{"compound": "BPSG dielectric containing three boron and two phosphorus atoms per 14 silicon atoms (represented by Si28B6P4O75)", "system": "reaction P-O + HCl → P-Cl + H-O of one molecule with one P-O bond, in the product formed at one bond taken as typical, 1.56 Å long, attacked P 4-fold coordinated by O, leaving O attached to 1 P and 1 Si at 138° from the bond", "method": "r²SCAN+rVV10", "remark": "the glass is a bond-switching model", "net atomic charge on the attacked P (Bader) [e]": 3.58, "QTAIM charge of the leaving O atom [e]": -1.48, "Bader charge of the molecule-derived Cl [e]": -0.60, "Bader charge q(H) of the transferred atom [e]": 0.67}
{"compound": "P2O5-SiO2 glass with an atomic ratio Si:P of 8:1 (model composition Si32P4O74)", "system": "reaction P-O + HBr → P-Br + H-O of one molecule with one P-O bond, transition-state structure at a typical bond of length 1.56 Å, where the P under attack has 4 O neighbors and the departing O has 1 P and 1 Si, at 127° to the bond", "method": "r²SCAN+rVV10", "remark": "the glass is a bond-switching model; other bonds change too; the highest of 2 saddles; a higher saddle may lie on the way", "net atomic charge on the attacked P (Bader) [e]": 3.31, "QTAIM charge of the leaving O atom [e]": -1.52, "Bader charge of the molecule-derived Br [e]": -0.34, "Bader charge q(H) of the transferred atom [e]": 0.67}